GaInO4Zn (space group No. 10), F_i-F_O associate, ordered arrangement of the alloy atoms; PBE0; (+/2+) charge transition level above the VBM 0.47 eV; (0/+) charge transition level above the VBM 0.86 eV